First-principles data

compound	space group	case	theory	remark	E_surf [J/m²]	lab value
LiMnAs	P4/nmm	(100) surface, 7.6 Å film	PET-OMat-S (machine-learned potential)	not the ground state	0.70	-
KO3Br	R3m	(11-20) surface, 8.9 Å film	SevenNet-0+D3(BJ) (machine-learned potential)	-	0.27	-
(110)-oriented rock-salt CaSe surface	-	t_film = 6.3 Å	SevenNet-l3i5+D3(BJ) (machine-learned potential)	-	1.07	-
(10-10)-oriented NiAs-type CrTe surface	-	t_film = 14.0 Å	MACE-MPA-0 (machine-learned potential)	-	0.46	-
(100)-oriented ReCoB surface	Pnma	t_film = 5.6 Å	r2SCAN	doubtful: it includes the strain energy of another functional's geometry	3.56	-
(001)-oriented rutile RuO2 surface	-	t_film = 7.7 Å	PBE	-	1.71	-
(11-20)-oriented ordered In0.5Al0.5As0.5P0.5 surface	P3m1	t_film = 8.2 Å	LDA	doubtful: it includes the strain energy of another functional's geometry	0.74	-
(10-10)-oriented Co2AlPb2 surface	P-3m1	t_film = 10.4 Å	PBE+rVV10L	doubtful: it includes the strain energy of another functional's geometry	1.55	-
(11-20)-oriented ordered In0.5Ga0.5N surface	P3m1	t_film = 8.4 Å	vdW-DF2	doubtful: it includes the strain energy of another functional's geometry	1.20	-
rutile (TiO2)	-	(001) slab, t_film = 5.8 Å	MACE-MPA-0 (machine-learned potential)	-	0.85	TiO2 (rutile, P42/mnm): mean surface energy 2.2 J/m² (surface enthalpy)
(11-20)-oriented AgAl surface	P-6m2	t_film = 7.3 Å	PBEsol	-	1.03	-
(100)-oriented BaHCl surface	P4/nmm	t_film = 4.4 Å	rSCAN	doubtful: it includes the strain energy of another functional's geometry	0.41	-
(001)-oriented ZrSi2-type HfGe2 surface	-	t_film = 9.3 Å	LDA	-	1.48	-
TaGa3	I4/mmm	(100) surface, 9.5 Å film	r2SCAN	doubtful: it includes the strain energy of another functional's geometry	1.62	-
(010)-oriented Zn3S2Se surface	Imm2	t_film = 5.8 Å	CHGNet 0.3.0 (machine-learned potential)	-	0.35	-
(100)-oriented ordered Hf0.5Ti0.5O2 surface	P-421m	t_film = 7.1 Å	PBE	-	0.93	-